Relaxed structures from a DFT study of CCHCHCC adsorbed on Al/Ir-terminated IrAl(110) precovered with 15.6 Al per nm²

They can include metastable forms and reference structures, such as a clean host or a free molecule. Learned potentials proposed many of the starting structures, and made any amorphous part.

A slab (Al48C5H2Ir32), relaxed in rev-vdW-DF2 with the first 32 atoms held:
87
Lattice="10.4141 0 0 -3.4714 9.8185 0 0 0 25" pbc="T T F"
Ir 0.868 1.227 6
Al 3.471 1.227 6
Ir 6.075 1.227 6
Al 8.678 1.227 6
Al 0 3.682 6
Ir 2.603 3.682 6
Al 5.207 3.682 6
Ir 7.81 3.682 6
Ir -0.868 6.136 6
Al 1.736 6.136 6
Ir 4.339 6.136 6
Al 6.943 6.136 6
Al -1.736 8.591 6
Ir 0.868 8.591 6
Al 3.471 8.591 6
Ir 6.075 8.591 6
Al 0 0 8.126
Ir 2.603 0 8.126
Al 5.207 0 8.126
Ir 7.81 0 8.126
Ir -0.868 2.455 8.126
Al 1.736 2.455 8.126
Ir 4.339 2.455 8.126
Al 6.943 2.455 8.126
Al -1.736 4.909 8.126
Ir 0.868 4.909 8.126
Al 3.471 4.909 8.126
Ir 6.075 4.909 8.126
Ir -2.603 7.364 8.126
Al 0 7.364 8.126
Ir 2.603 7.364 8.126
Al 5.207 7.364 8.126
Ir 0.879 1.228 10.241
Ir 6.069 1.233 10.248
Ir 2.606 3.67 10.241
Ir 4.334 6.117 10.22
Ir 0.86 8.594 10.248
Ir 6.091 8.603 10.22
Al 3.466 1.231 10.279
Al 8.672 1.24 10.264
Al -0.013 3.691 10.28
Al 5.205 3.682 10.283
Ir 7.8 3.693 10.255
Ir -0.882 6.143 10.255
Al 1.721 6.138 10.264
Al 6.947 6.133 10.286
Al -1.737 8.593 10.283
Al 3.455 8.602 10.255
Al 5.12 7.425 12.195
Al 5.184 0.016 12.337
Al 10.399 0.021 12.328
Al 1.675 2.498 12.335
Al 6.901 2.504 12.349
Al 3.446 4.916 12.327
Al -0.061 7.386 12.349
Ir 7.795 0.001 12.449
Ir 9.5 2.432 12.415
Al -1.717 4.896 12.439
Ir 0.873 4.961 12.414
Ir 2.597 7.378 12.45
Ir 4.341 2.455 12.489
Ir 6.077 4.966 12.507
Ir 7.756 7.342 12.507
Ir -0.869 9.815 12.49
Al 6.182 6.672 14.408
Al 3.072 8.873 14.541
Al 8.037 1.795 14.632
Al 0.985 6.551 14.633
Al 2.817 1.689 14.672
Al 0.152 1.898 14.739
Al 4.416 3.923 14.664
Al 1.731 4.133 14.738
Al 3.454 6.296 14.719
Al -2.227 9.254 14.665
Al 5.63 9.37 14.719
Al 5.444 1.563 14.84
Al 0.342 9.073 14.839
Al 6.934 4.117 14.879
Al -1.573 6.814 14.882
C 4.692 7.727 15.477
Al -0.73 4.196 15.883
C 8.17 5.264 16.092
C 7.006 6.087 16.112
C 5.108 7.432 16.87
C 6.209 6.652 17.174
H 4.521 7.851 17.696
H 6.474 6.465 18.221

A slab (Al48C5H2Ir32), relaxed in rev-vdW-DF2 with the first 32 atoms held:
87
Lattice="10.4141 0 0 -3.4714 9.8185 0 0 0 25" pbc="T T F"
Ir 0.868 1.227 6
Al 3.471 1.227 6
Ir 6.075 1.227 6
Al 8.678 1.227 6
Al 0 3.682 6
Ir 2.603 3.682 6
Al 5.207 3.682 6
Ir 7.81 3.682 6
Ir -0.868 6.136 6
Al 1.736 6.136 6
Ir 4.339 6.136 6
Al 6.943 6.136 6
Al -1.736 8.591 6
Ir 0.868 8.591 6
Al 3.471 8.591 6
Ir 6.075 8.591 6
Al 0 0 8.126
Ir 2.603 0 8.126
Al 5.207 0 8.126
Ir 7.81 0 8.126
Ir -0.868 2.455 8.126
Al 1.736 2.455 8.126
Ir 4.339 2.455 8.126
Al 6.943 2.455 8.126
Al -1.736 4.909 8.126
Ir 0.868 4.909 8.126
Al 3.471 4.909 8.126
Ir 6.075 4.909 8.126
Ir -2.603 7.364 8.126
Al 0 7.364 8.126
Ir 2.603 7.364 8.126
Al 5.207 7.364 8.126
Ir 0.888 1.236 10.228
Ir 6.071 1.219 10.246
Al 8.667 1.235 10.247
Ir 2.613 3.686 10.242
Ir 7.817 3.688 10.246
Ir 4.338 6.126 10.242
Ir 6.073 8.568 10.228
Al 3.469 1.226 10.282
Al 0 3.703 10.259
Al 5.21 3.68 10.265
Al 1.723 6.145 10.274
Al 6.943 6.139 10.281
Ir -0.882 6.153 10.269
Al -1.742 8.596 10.295
Ir 0.847 8.599 10.269
Al 3.452 8.584 10.259
Al 10.333 0.057 12.211
Al 1.737 2.495 12.322
Al 6.931 2.463 12.323
Al 3.454 4.922 12.341
Al 5.169 7.349 12.321
Al 5.157 0.011 12.363
Ir -0.855 2.456 12.426
Ir 0.869 4.914 12.444
Al 8.651 4.952 12.363
Al -0.052 7.401 12.392
Ir 2.598 7.361 12.444
Ir 4.341 9.806 12.427
Ir 4.361 2.431 12.458
Ir 6.104 4.896 12.458
Ir 2.519 0.002 12.57
Ir 7.78 7.443 12.569
Al 8.283 1.508 14.46
Al -2.534 9.159 14.513
Al 3.02 1.794 14.627
Al 4.64 4.083 14.623
Al 6.259 6.374 14.628
Al 1.056 6.619 14.642
Al 0.434 2.025 14.717
Al -0.586 4.277 14.655
Al 5.182 8.736 14.715
Al 2.718 8.946 14.656
Al 5.595 1.668 14.839
Al 7.236 3.99 14.84
Al 2.012 4.236 14.802
Al 3.622 6.511 14.799
Al -1.621 6.613 14.931
Al 0.169 9.144 14.931
C 9.784 0.447 15.504
C -1.441 8.384 16.056
C 9.817 0.426 16.962
C -2.159 8.895 16.977
H 9.042 0.974 17.513
C -3.107 9.567 17.707
H -3.11 9.571 18.797

A slab (Al48C5H2Ir32), relaxed in rev-vdW-DF2 with the first 32 atoms held:
87
Lattice="10.4141 0 0 -3.4714 9.8185 0 0 0 25" pbc="T T F"
Ir 0.868 1.227 6
Al 3.471 1.227 6
Ir 6.075 1.227 6
Al 8.678 1.227 6
Al 0 3.682 6
Ir 2.603 3.682 6
Al 5.207 3.682 6
Ir 7.81 3.682 6
Ir -0.868 6.136 6
Al 1.736 6.136 6
Ir 4.339 6.136 6
Al 6.943 6.136 6
Al -1.736 8.591 6
Ir 0.868 8.591 6
Al 3.471 8.591 6
Ir 6.075 8.591 6
Al 0 0 8.126
Ir 2.603 0 8.126
Al 5.207 0 8.126
Ir 7.81 0 8.126
Ir -0.868 2.455 8.126
Al 1.736 2.455 8.126
Ir 4.339 2.455 8.126
Al 6.943 2.455 8.126
Al -1.736 4.909 8.126
Ir 0.868 4.909 8.126
Al 3.471 4.909 8.126
Ir 6.075 4.909 8.126
Ir -2.603 7.364 8.126
Al 0 7.364 8.126
Ir 2.603 7.364 8.126
Al 5.207 7.364 8.126
Ir 0.863 1.219 10.246
Al 3.46 1.235 10.247
Ir 6.095 1.236 10.227
Ir 2.61 3.689 10.246
Ir 7.82 3.686 10.242
Ir -0.869 6.126 10.242
Ir 0.866 8.569 10.228
Al 8.676 1.226 10.282
Al 0.002 3.68 10.265
Al 5.207 3.703 10.259
Al 1.736 6.139 10.282
Al 6.93 6.145 10.274
Ir 4.325 6.154 10.269
Al -1.756 8.584 10.259
Al 3.464 8.596 10.295
Ir 6.054 8.599 10.269
Al 5.125 0.057 12.211
Al 1.724 2.462 12.323
Al 6.943 2.495 12.321
Al 8.66 4.922 12.341
Al -0.038 7.349 12.322
Al 10.363 0.011 12.363
Ir 4.351 2.456 12.427
Ir 6.075 4.915 12.445
Al 3.444 4.953 12.363
Al 5.154 7.401 12.392
Ir 7.805 7.361 12.444
Ir -0.866 9.806 12.427
Ir -0.847 2.431 12.458
Ir 0.897 4.896 12.458
Ir 7.725 0.002 12.57
Ir 2.573 7.444 12.57
Al 3.075 1.507 14.46
Al 2.672 9.157 14.513
Al 8.226 1.794 14.627
Al -0.568 4.083 14.623
Al 1.051 6.374 14.628
Al 6.261 6.619 14.643
Al 5.641 2.024 14.716
Al 4.621 4.275 14.657
Al -0.027 8.736 14.716
Al -2.49 8.946 14.656
Al 0.387 1.667 14.837
Al 2.029 3.989 14.836
Al 7.218 4.236 14.801
Al -1.587 6.511 14.801
Al 3.584 6.612 14.931
Al 5.376 9.144 14.932
C 4.576 0.447 15.504
C 3.766 8.382 16.057
C 4.607 0.423 16.962
C 3.044 8.89 16.976
H 3.832 0.972 17.511
C 2.095 9.561 17.707
H 2.092 9.561 18.798

A slab (Al48C5H2Ir32), relaxed in rev-vdW-DF2 with the first 32 atoms held:
87
Lattice="10.4141 0 0 -3.4714 9.8185 0 0 0 25" pbc="T T F"
Ir 0.868 1.227 6
Al 3.471 1.227 6
Ir 6.075 1.227 6
Al 8.678 1.227 6
Al 0 3.682 6
Ir 2.603 3.682 6
Al 5.207 3.682 6
Ir 7.81 3.682 6
Ir -0.868 6.136 6
Al 1.736 6.136 6
Ir 4.339 6.136 6
Al 6.943 6.136 6
Al -1.736 8.591 6
Ir 0.868 8.591 6
Al 3.471 8.591 6
Ir 6.075 8.591 6
Al 0 0 8.126
Ir 2.603 0 8.126
Al 5.207 0 8.126
Ir 7.81 0 8.126
Ir -0.868 2.455 8.126
Al 1.736 2.455 8.126
Ir 4.339 2.455 8.126
Al 6.943 2.455 8.126
Al -1.736 4.909 8.126
Ir 0.868 4.909 8.126
Al 3.471 4.909 8.126
Ir 6.075 4.909 8.126
Ir -2.603 7.364 8.126
Al 0 7.364 8.126
Ir 2.603 7.364 8.126
Al 5.207 7.364 8.126
Ir 0.871 1.248 10.225
Ir 6.07 1.216 10.24
Ir 7.818 3.693 10.249
Ir 4.339 6.116 10.233
Al 3.457 8.578 10.246
Ir 6.081 8.574 10.239
Al 3.468 1.237 10.268
Al 8.672 1.241 10.254
Al -0.008 3.71 10.274
Ir 2.601 3.695 10.252
Al 5.202 3.67 10.256
Al 1.719 6.141 10.288
Al 6.944 6.142 10.291
Ir -0.892 6.159 10.279
Al -1.747 8.601 10.28
Ir 0.859 8.59 10.255
Al 10.364 0.076 12.249
Al 6.919 2.428 12.315
Al 1.694 2.506 12.329
Al 5.169 7.317 12.295
Ir 2.563 0.036 12.445
Al 5.163 0.012 12.351
Ir 9.514 2.483 12.447
Ir 6.108 4.847 12.437
Al 3.444 4.924 12.353
Al -1.754 4.973 12.407
Al -0.054 7.418 12.37
Ir 2.618 7.369 12.443
Ir 4.354 9.792 12.409
Ir 4.338 2.441 12.471
Ir 0.842 4.938 12.491
Ir 7.755 7.457 12.649
Al 8.238 1.36 14.481
Al 6.335 6.214 14.53
Al 2.924 1.806 14.621
Al 1.158 6.694 14.618
Al 5.407 8.675 14.589
Al 2.856 8.98 14.622
Al -2.305 9.368 14.6
Al 0.3 2.168 14.726
Al 4.623 4.064 14.662
Al 5.478 1.598 14.835
Al 7.226 3.721 14.817
Al 1.987 4.278 14.837
Al 3.731 6.565 14.802
Al -0.63 4.52 14.915
Al 0.196 9.149 14.86
Al -1.458 6.984 14.986
C 9.871 0.424 15.517
C 7.236 6.961 16.171
C 9.927 0.324 16.972
C 6.945 7.802 17.062
H 9.734 1.237 17.553
C 6.687 8.992 17.718
H 6.661 9.039 18.809
